Calculated properties

Task: estimate the GGA-PBEsol result for Rb2CuNiCl6 [P-3m1] (+1% biaxial strain in the (0001) plane).
Answer: electron spin polarization in an energy window around EF -15.22 % and largest local spin magnetic moment μ_spin 1.286 μ_B

Q: What does r²SCAN give for Au3Co [#221] (remark: not the ground state; doubtful)?
A: The electron spin polarization in an energy window around EF is -19.29 %.

Q: What does GGA-PBEsol give for Co6NbTi5 [#65] (4 GPa)?
A: The electron spin polarization in an energy window around EF is 6.85 % and the largest local spin magnetic moment μ_spin is 0.721 μ_B.

Task: estimate the LAK result for AcMnTeO6 [P-31c].
Answer: electron spin polarization in an energy window around EF 100 % and largest local spin magnetic moment μ_spin 3.789 μ_B

Task: estimate the GGA-PBEsol result for LiPrS2 [#166].
Answer: electron spin polarization in an energy window around EF 100 % and largest local spin magnetic moment μ_spin 1.891 μ_B

Q: What does v2-sregTM give for Ge4MnNi3Y2 [#115] (biaxial ε∥ = -2.4%, (001) plane) (remark: doubtful)?
A: The electron spin polarization in an energy window around EF is 17.80 %.

Task: estimate the GGA-PBEsol result for Heusler TiCo2Sn [Fm-3m] (remark: doubtful).
Answer: electron spin polarization in an energy window around EF 25.69 %

Task: estimate the DFT-LDA result for Cl6CoNi [#162] (under uniaxial strain of +3% in the [0001] direction, other dimensions fixed).
Answer: electron spin polarization in an energy window around EF 86.99 % and largest local spin magnetic moment μ_spin 0.739 μ_B

Q: What does optPBE-vdW give for Zr2TaMn3 [P4/mmm] (+1.6% uniaxial strain along [001], other dimensions held) (remark: doubtful)?
A: The electron spin polarization in an energy window around EF is -40.50 %, the energy relative to the unstrained structure is 0.729 meV/atom and the uniaxial tensile stress (negative in compression) is 4.640 GPa.

Q: What does GGA-PBEsol give for Co4Mn3 [#107]?
A: The electron spin polarization in an energy window around EF is 0.27 % and the largest local spin magnetic moment μ_spin is 2.652 μ_B.

Task: estimate the GGA-PBEsol result for Fe9Ge [C2/m] (+2.4% uniaxial strain along [001]).
Answer: electron spin polarization in an energy window around EF -6.87 %, largest local spin magnetic moment μ_spin 2.424 μ_B, energy relative to the unstrained structure 6.259 meV/atom and uniaxial tensile stress (negative in compression) 7.036 GPa

Q: What does GGA-PBEsol give for Al3Ti5 [#140] (constrained to the Zr5Al3 lattice)?
A: The electron spin polarization in an energy window around EF is -4.77 % and the largest local spin magnetic moment μ_spin is 0.492 μ_B.